When magnesite (MgCO3) [R-3c] is calculated with HSE06+D3, the theoretical band gap is 7.2 eV.